At the HISS level, V_O near the Al2O3/4H-SiC(0001) interface (0.8 Å into the amorphous Al2O3 from interface 1, the Si face, (0001), of 4H-SiC against Al2O3, total charge +2, reaction: H in the O vacancy + H on a nearby anion → the vacancy + H2) (remark: one path at one site in one model; not checked against measurements) shows a forward energy barrier of 0.92 eV, a reverse barrier of 0.47 eV and a reaction energy of 0.45 eV.

According to HSE06, O vacancy close to the Si(001)/HfO2 interface (1.0 Å into the amorphous HfO2 from interface 2, the lower (001) face of Si against HfO2, total charge +1, reaction: H in the O vacancy → the vacancy + H on a nearby anion) (remark: one path at one site in one model; not checked against measurements) has a forward energy barrier of 1.52 eV, a reverse barrier of 0.75 eV and a reaction energy of 0.76 eV.

According to HSE06, a Si dangling bond (backed by three Si, a centre of the Pb family) near the interface of SiO2/Si(001) (model 2) (1.1 Å into the Si from interface 1, total charge -1, reaction: Si-H → H in one of that atom's back bonds) (remark: one path at one site in one model; a carrier stays in the bands, so the reacting atoms have another charge; this method missed its lab check) has a forward energy barrier of 1.70 eV, a reverse barrier of 0.23 eV and a reaction energy of 1.47 eV.

At the HSE06 level, an O dangling bond backed by one Si near the interface of SiO2 on Si0.75Ge0.25(110) with the in-plane lattice constant of Si (5.7 Å into the amorphous SiO2 from interface 1, total charge 0, reaction: O-H → bare O + H on a nearby anion) (remark: one path at one site in one model; not checked against measurements) shows a forward energy barrier of 2.56 eV, a reverse barrier of 0.11 eV and a reaction energy of 2.45 eV.

At the r2SCAN level, O vacancy close to the Ge(001)/GeO2 interface (1.9 Å into the amorphous GeO2 from interface 1, total charge 0, reaction: Ge-Ge + H2O → Ge-OH + H-Ge) (remark: one path at one site in one model; may include a change elsewhere in the stack; not checked against measurements) shows a forward energy barrier of 1.66 eV.

According to HISS, a Ga dangling bond (backed by three N) near the interface of SiO2 on the polar faces of Al0.25Ga0.75N (0.6 Å into the Al0.25Ga0.75N from interface 1, the metal face, (0001), of Al0.25Ga0.75N against SiO2, total charge 0, reaction: among the atoms of Ga-H + NH3, a step that breaks Ga-H, Ga-O and N-H and forms Al-N, Al-H, Ga-O and H-H) (remark: one path at one site in one model; a more direct path may be much lower; the H2 is bound to the site; not checked against measurements) has a forward energy barrier of 2.10 eV and a reverse barrier of 0.71 eV.

According to HSE06, a regular C-C bond site near the 4H-SiC/SiO2 interface (polar (0001)/(000-1) faces, model 4) (1.1 Å into the 4H-SiC from interface 1, the Si face, (0001), of 4H-SiC against SiO2, total charge +1, reaction: among the atoms of C-H-C, a step that breaks C-H and forms C-C and O-H) (remark: one path at one site in one model; a more direct path may be much lower; not checked against measurements) has a forward energy barrier of 1.25 eV.

At the r²SCAN+rVV10 level, a regular Si-Ge bond near the interface of SiO2 on Ge(001) (0.2 Å into the amorphous SiO2 from interface 2, total charge 0, reaction: Si-Ge + H2O → Si-OH + H-Ge) (remark: one path at one site in one model; not checked against measurements) shows a forward energy barrier of 0.95 eV, a reverse barrier of 1.00 eV and a reaction energy of -0.05 eV.

At the HISS level, a Si dangling bond (backed by two Si and one Ge, a centre of the Pb family) near the interface of SiO2 on Si0.5Ge0.5(001) strained to Si (0.9 Å into the Si0.5Ge0.5 from interface 1, total charge 0, reaction: Si-H + HF → Si-F + H2) (remark: one path at one site in one model; not checked against measurements) shows a forward energy barrier of 1.75 eV.

According to r2SCAN, an N dangling bond (backed by two Si and one Ga) near the interface of Si3N4 on the polar faces of Al0.25Ga0.75N (1.5 Å into the amorphous Si3N4 from interface 1, the metal face, (0001), of Al0.25Ga0.75N against Si3N4, total charge 0, reaction: N-H + H′2 → N-H′ + HH′) (remark: one path at one site in one model; not checked against measurements) has a forward energy barrier of 1.48 eV, a reverse barrier of 1.48 eV and a reaction energy of 0.00 eV.

At the HISS level, an intact O site in the near-interface region of amorphous SiO2 on β-Ga2O3(-201) (1.4 Å into the amorphous SiO2 from interface 1, total charge +1, reaction: among the atoms of O-H, a step that breaks Ga-O and O-H and forms O-H) (remark: one path at one site in one model; a more direct path may be much lower; not checked against measurements) shows a forward energy barrier of 0.69 eV.

At the r²SCAN+rVV10 level, a missing O atom near the interface of Al2O3 on In0.5Ga0.5As(001) terminated by cations (2.0 Å into the amorphous Al2O3 from interface 1, the upper cation-terminated (001) face of In0.5Ga0.5As against Al2O3, total charge 0, reaction: the O vacancy + H2 → 2 H on its cations) (remark: one path at one site in one model; not checked against measurements) shows a forward energy barrier of 0.69 eV, a reverse barrier of 1.77 eV and a reaction energy of -1.08 eV.

At the r2SCAN level, a near-interface O vacancy in HfO2/SiO2/strained Si0.5Ge0.5(001) (in-plane lattice constant of Si) (0.3 Å into the Si0.5Ge0.5 from interface 1, the upper (001) face of Si0.5Ge0.5 against SiO2, total charge 0, reaction: Si-Si + H2O → Si-OH + H-Si) (remark: one path at one site in one model; not checked against measurements) shows a forward energy barrier of 3.19 eV, a reverse barrier of 1.61 eV and a reaction energy of 1.58 eV.

At the HISS level, an O vacancy near the interface of m-HfO2(001) on a-SiO2 (6.0 Å into the amorphous SiO2 from interface 1, total charge 0, reaction: Si-Si + HCl → Si-Cl + H-Si) (remark: one path at one site in one model; the reactants have a lower arrangement; not checked against measurements) shows a forward energy barrier of 1.43 eV and a reaction energy of -0.72 eV.

At the r2SCAN level, the nitrogen dangling bond with two N–Si back bonds near the interface between SiO2 and Si3N4 (6.6 Å into the amorphous Si3N4 from interface 2, total charge 0, reaction: N-H → bare N + H on a nearby anion) (remark: one path at one site in one model; not checked against measurements) shows a forward energy barrier of 1.60 eV, a reverse barrier of 0.17 eV and a reaction energy of 1.43 eV.